| compound | space group | case | theory | result |
|---|---|---|---|---|
| chalcopyrite magnesium silicon arsenide | I-42d, No. 122 | -3% biaxial strain parallel to (110) | DFT-PBEsol | lowest optical phonon at the zone centre (negative if imaginary) 62.63 cm⁻¹; mean lattice thermal conductivity at 300 K 7.263 W/(m K); lattice thermal conductivity across the c axis at 300 K 7.660 W/(m K); lattice thermal conductivity along the c axis at 300 K 6.470 W/(m K); mean lattice thermal conductivity at 300 K with a single isotope of each element 7.334 W/(m K) |
| ordered SrAg4Zn0.5Hg0.5 | P-6m2, No. 187 | - | DFT-PBEsol | lowest optical phonon at the zone centre (negative if imaginary) 43.97 cm⁻¹ |
| CoPdAs | F-43m | on the lattice of RuPdAs | r2SCAN+rVV10 | spin polarisation near the Fermi level -16.94 %; largest spin moment on one atom 1.403 μB |
| VN2F4 | P-1 | - | rVV10 | lowest optical phonon at the zone centre (negative if imaginary) 29.03 cm⁻¹ |